{"compound": "a-HfO2 on monolayer WS2", "system": "O atom (bonded to 3 Hf at 1.99 to 2.08 Å; 4.4 Å from the defect's centre; 4.1 Å into the amorphous HfO2 from the other interface) at an O vacancy (charge 0; 6.2 Å into the amorphous HfO2 from the interface) in a stack", "method": "r2SCAN ΔSCF on HSE06+D3(BJ) geometries", "remark": "atoms' shifts narrowly missed their lab check; one small model of the interface", "O 1s binding energy shift relative to the average inside the defect-free amorphous HfO2 [eV]": -0.26}
{"compound": "Ga-Zn-O in the amorphous phase (Ga:Zn at. ratio 1:1)", "system": "Zn atom (bonded to 4 O; 2.33 Å from the defect) at interstitial H (charge +1; as a hydroxyl; nearest metals Zn at 2.3 Å, Zn at 2.4 Å, Zn at 2.4 Å, Zn at 2.6 Å and Ga at 3.6 Å)", "method": "r2SCAN", "remark": "such values missed their lab check; a learned potential made the glass", "⁶⁷Zn NQCC (C_Q) [MHz]": 26.4, "EFG asymmetry parameter η": 0.06}
{"compound": "polar o-Hf0.5Zr0.5O2 co-doped on the cation sublattice with Ge (6.25%) and Ce (6.25%)", "system": "zero external stress, one Hf14Zr14Ge2Ce2O64 SQS supercell, one domain, index 1 for the long axis and 3 for the polar axis, pointing along P relative to fluorite", "method": "r2SCAN+rVV10", "remark": "not checked against measurements; uncertain, as one strain is very soft", "piezoelectric coefficient d33 [pm/V]": -3.2, "piezoelectric coefficient d31 [pm/V]": -4.7, "piezoelectric coefficient d32 [pm/V]": -2.7, "piezoelectric coefficient d15 [pm/V]": -5.2, "piezoelectric coefficient d24 [pm/V]": 13.7}
{"compound": "PdSi", "space_group": "Pnma", "system": "freestanding 0.97-nm-diameter nanowire oriented along the [100] direction, wire stoichiometry Pd14Si14, 28 atoms in the 1D unit cell", "method": "r2SCAN", "remark": "not checked against measurements; partly reconstructed from the ideal cut", "formation energy per atom relative to the parent bulk crystal at 0 K [eV/atom]": 0.504, "energy relative to bulk, normalised to the nominal surface area (T = 0 K) [J m-2]": 1.33}
{"compound": "aqueous OH⁻ cleavage transition state of the Al-N bond in the Al(NH2)2(NH3)-NHAl(NH2)2(NH3) cluster model of AlN", "system": "3 further explicit waters, etchant at 1 mol/L, hydrolysis; at this point: Al-N breaks", "method": "ωB97M-V/SMD//B3LYP-D4", "Wiberg bond order between the central Al and the leaving N": 0.07, "intrinsic atomic orbital partial charge on the central aluminum atom [e]": 1.38, "intrinsic atomic orbital (IAO) charge of the departing nitrogen [e]": -1.08}
{"compound": "hexagonal La2O3", "system": "substitutional Ge on the La site neighboring substitutional Si on the La site, charge -1, spin 1/2, about C1 symmetry, nucleus: O with 1 Ge at 1.91 Å and 3 La at 2.42 to 2.50 Å, 1.91 Å from the atom with the most spin", "method": "HSE06", "remark": "this charge is never the stable one", "local p-channel spin population (PAW-sphere projection) [electrons]": 0.032}
{"compound": "(NH3)_Se in free-standing monolayer 2H-WSe2", "method": "HSE06", "remark": "the same atoms are lower as another defect; such values missed their lab check", "donor level (+1/0) above Ev [eV]": 0.54, "donor level (+1/0) below Ec [eV]": 1.54, "ε(+1/0) − E_vac [eV]": -4.93, "acceptor level (0/−1) above Ev [eV]": 1.84, "acceptor level (0/−1) below Ec [eV]": 0.24, "ε(0/-1) − E_vac [eV]": -3.63}
{"compound": "F interstitial in amorphous In2O3", "system": "site where it relaxes to a fluoride ion in the -1 charge state, d(F–In) = 2.21, 2.22, 2.44 Å, EF = EC, μ_F = ½E(F2)", "method": "HSE06", "remark": "a learned potential made the glass; not checked against measurements; one site in one model", "formation energy in charge state -1 [eV]": -2.87}
{"compound": "single Sr atom on suspended single-layer 1H-MoSe2 with one V_Se in the top face", "method": "HSE06+rVV10 on r2SCAN+rVV10 geometries", "remark": "the same calculation in r2SCAN+rVV10 missed its lab check", "binding energy at the most stable site, relative to the free atom (positive = bound) [eV]": 4.26, "ETS − E_free atom for penetration through the sheet [eV]": 2.05, "energy change from an adatom on the pristine sheet to the most stable site [eV]": -2.95, "saddle-point energy for permeation through the sheet, relative to an adatom on the pristine sheet [eV]": 3.35}
{"compound": "HfC", "space_group": "Fm-3m", "system": "Cd in an interstitial position", "method": "RPBE on r2SCAN geometries", "remark": "not checked against measurements; it pushes an atom of C off its site", "dissolution energy of Cd, referenced to bulk Cd [eV]": 9.09}
{"compound": "monoclinic HfO2", "space_group": "P21/c", "system": "substitutional Te on the O site, charge -1, spin 1/2, on the O site with 3 Hf at a mean 2.08 Å, about C1 symmetry, nucleus: O with 4 Hf at 2.13 to 2.21 Å, 2.13 Å from the atom with the most spin", "method": "r2SCAN on HSE06 geometries", "¹⁷O nuclear quadrupole coupling e²Qq/h [MHz]": -1.08, "integrated spin magnetization in the atom's Voronoi volume [electrons]": 0.041}
{"compound": "amorphous mixed oxide of indium, gallium and zinc in the atomic proportions 1:3:6", "system": "Ga atom (neighbours O at 1.80, 1.80 and 1.83 Å; H at 1.69 Å; nearest metal Ga at 3.04 Å; 1.69 Å from the defect) at an O vacancy holding two H (charge +2; as one H on metal and a hydroxyl; the missing O was bonded to 2 Ga and 1 Zn; nearest metals Ga at 1.8 Å, Ga at 1.9 Å, Zn at 2.6 Å, Zn at 3.2 Å and Ga at 3.4 Å)", "method": "r2SCAN ΔSCF", "remark": "not checked against measurements; a learned potential made the glass; without the cell's charged background, about 0.2 eV higher per unit of positive charge", "gallium 2p core-level binding energy minus its mean value in the film without defects [eV]": 0.23}